{"compound": "reaction AlH2(CH3O)* → AlH2* + CH3O* on Al-terminated D0₂₃-ZrAl3(110)", "method": "rev-vdW-DF2", "TS Al···O distance (bond cleavage) [Å]": 2.36, "imaginary frequency of the transition state (magnitude, rigid slab) [1/cm]": 183, "Q_ads^TS (Bader, net) [e]": -1.30, "E_ZPE(TS) − E_ZPE(IS) [eV]": -0.02}